CaCu2Al2 (I4/mmm)
functional: r2SCAN meta-GGA
density: 4.15 g/cm³
energy above competing phases: 45 meV/atom
cohesive energy: 3.70 eV/atom
states at Fermi level: 0.48 per eV per atom

Si6IBr (No. 6), no spin
functional: r2SCAN+D4
density: 3.21 g/cm³

Hg2CdSbF6 (No. 162)
functional: r2SCAN+rVV10
density: 7.62 g/cm³
energy above competing phases: 165 meV/atom
cohesive energy: 2.97 eV/atom
states at Fermi level: 0.09 per eV per atom

BaMg2Sb2 (No. 164)
functional: r2SCAN+rVV10
density: 4.44 g/cm³
energy above competing phases: -112 meV/atom
cohesive energy: 3.25 eV/atom
measured: density = 4.47 g/cm³ (Al2CaSi2 type, X-ray density)

K3NpO4(OH)2 (Pccn)
functional: r2SCAN meta-GGA
density: 4.18 g/cm³
energy above competing phases: -9 meV/atom
cohesive energy: 4.50 eV/atom

BaWO2F4 (Cm)
functional: r2SCAN meta-GGA
density: 5.96 g/cm³
energy above competing phases: 9 meV/atom
cohesive energy: 5.65 eV/atom

Mo3Te2O15 (No. 9)
functional: r2SCAN meta-GGA
density: 5.31 g/cm³
energy above competing phases: 25 meV/atom
cohesive energy: 4.79 eV/atom

NiPtP4 (P2/m)
functional: r2SCAN+rVV10
density: 7.03 g/cm³
cohesive energy: 4.78 eV/atom
states at Fermi level: 0.10 per eV per atom

CaTi2N3 (No. 71)
functional: r2SCAN meta-GGA
density: 4.15 g/cm³
energy above competing phases: 28 meV/atom
cohesive energy: 6.02 eV/atom
states at Fermi level: 0.42 per eV per atom

ZrNbO2Cl4 (No. 2)
functional: r2SCAN+D4
density: 3.48 g/cm³
energy above competing phases: 58 meV/atom

NaYP2O7 (No. 4)
functional: r2SCAN meta-GGA
density: 3.10 g/cm³
energy above competing phases: 21 meV/atom
cohesive energy: 5.77 eV/atom

CN (Pnnm)
functional: r2SCAN meta-GGA
density: 3.51 g/cm³
energy above competing phases: 404 meV/atom
cohesive energy: 5.81 eV/atom

defect stannite HgIn2Te4
functional: r2SCAN+rVV10
density: 6.38 g/cm³
cohesive energy: 2.67 eV/atom
measured: HgIn2Te4 (phase not stated): density = 6.3 g/cm³ (structure assignment uncertain)

Y(OH)2Br (No. 11)
functional: optB86b-vdW
density: 4.45 g/cm³
energy above competing phases: -37 meV/atom

LaC2 (No. 205)
functional: r2SCAN meta-GGA
density: 5.04 g/cm³
energy above competing phases: 240 meV/atom
cohesive energy: 6.47 eV/atom
states at Fermi level: 0.44 per eV per atom
measured: LaC2 (tetragonal, I4/mmm): density = 5.29 g/cm³ (298 K)

K2CaMgF6 (No. 225)
functional: r2SCAN meta-GGA
density: 2.90 g/cm³
energy above competing phases: 13 meV/atom
cohesive energy: 4.72 eV/atom

KBF4 (No. 216)
functional: r2SCAN+rVV10
density: 2.34 g/cm³
energy above competing phases: 69 meV/atom
cohesive energy: 5.01 eV/atom
measured: KBF4 (Pnma): density = 2.5 g/cm³ (printed as relative density)

Pd15Al16 (No. 225)
functional: r2SCAN meta-GGA
density: 7.49 g/cm³
energy above competing phases: 41 meV/atom
cohesive energy: 4.70 eV/atom
states at Fermi level: 0.30 per eV per atom

Ca2CoMnO6 (No. 148)
functional: r2SCANh
density: 4.79 g/cm³

AuAlS2 (No. 166)
functional: r2SCAN+D4
density: 6.25 g/cm³
energy above competing phases: -47 meV/atom

MgHgSe2 (I-42d)
functional: r2SCAN meta-GGA
density: 5.71 g/cm³
energy above competing phases: 17 meV/atom
cohesive energy: 2.66 eV/atom

RbAg2P4 (No. 139)
functional: r2SCAN meta-GGA
density: 4.45 g/cm³
energy above competing phases: 78 meV/atom
cohesive energy: 3.05 eV/atom
states at Fermi level: 0.22 per eV per atom

Au2PbP2 (No. 63)
functional: r2SCAN meta-GGA
density: 10.41 g/cm³
energy above competing phases: -37 meV/atom
cohesive energy: 3.47 eV/atom
states at Fermi level: 0.34 per eV per atom

Ba2HgP2 (No. 127)
functional: r2SCAN meta-GGA
density: 5.96 g/cm³
cohesive energy: 3.26 eV/atom
states at Fermi level: 0.404 per eV per atom